compound & space group & system & functional & electron deformation potential [eV] \\
\hline
monoclinic Si$_2$Te$_3$ & No. 5 & temperature: 600, bands: hse06, carriers: electrons, doping: 19 & strained cells' levels (r2SCAN, without spin-orbit coupling) & 1.1 \\
cubic Mg$_7$Sn$_2$Sb$_2$ & No. 227 & temperature: 300, bands: hse06, carriers: electrons, doping: 19 & strained cells' levels (r2SCAN, without spin-orbit coupling) & 3.0 \\
monoclinic Nb$_2$SiTe$_4$ & No. 14 & temperature: 600, bands: hse06, carriers: electrons, doping: 19 & strained cells' levels (r2SCAN, without spin-orbit coupling) & 1.1 \\
MgB4 & Pnma & temperature: 300, bands: hse06, carriers: electrons, doping: 19 & strained cells' levels (r2SCAN, without spin-orbit coupling) & 1.9 \\